| Compound | Space group | Case | Functional | Remark | Result |
|---|---|---|---|---|---|
| α-diarsenic triselenide | - | substitutional Br on the Se site, 4e site, 2-fold As coordination, ⟨d⟩ = 2.43 Å | r2SCAN+rVV10 | - | Bader charge of the Br atom (defect charge +1) -0.38 e; Bader charge of the Br atom (defect charge 0) -0.42 e; Bader charge of the Br atom (defect charge -1) -0.54 e |
| wurtzite GaN | P63mc | Br on N's site | DFT-r2SCAN | - | Bader charge of the Br atom (defect charge +2) -0.56 e |
| hexagonal La2O3 | P-3m1 | Br on O's site, on the 1a site with 6 La + 6 O neighbours at a mean 2.94 Å | DFT-r2SCAN | - | Bader charge of the Br atom (defect charge +1) -0.70 e |
| 2H-tungsten(IV) sulfide | - | substitutional Br on the S site | r2SCAN+rVV10 | - | Bader charge of the Br atom (defect charge +1) -0.36 e; Bader charge of the Br atom (defect charge 0) -0.41 e |
| anatase titanium(IV) oxide | I41/amd, no. 141 | substitutional Br on the O site | DFT-r2SCAN | - | Bader charge of the Br atom (defect charge +7) 1.95 e; Bader charge of the Br atom (defect charge +5) 1.13 e; Bader charge of the Br atom (defect charge +3) 0.23 e; Bader charge of the Br atom (defect charge +1) -0.50 e |
| diamond cubic Si | Fd-3m | Br on Si's site | DFT-r2SCAN | may be far off, from a poor partition | Bader charge of the Br atom (defect charge +2) -0.52 e; Bader charge of the Br atom (defect charge +1) -0.51 e; Bader charge of the Br atom (defect charge 0) -0.55 e |
| HfO2 | Pca21 | Br on O's site, on the 4a site with 3 Hf + 1 O neighbours at a mean 2.21 Å | DFT-r2SCAN | - | Bader charge of the Br atom (defect charge +1) -0.58 e |